r2SCAN+U+rVV10 gives BiCu3Co4O12 (Im-3) a bulk modulus B0 of 221 GPa.
DFT (r2SCAN) gives the Ag3 Li1 O4(1 1 0) surface (P-1, No. 2) a surface energy per unit area of 0.72 J/m2.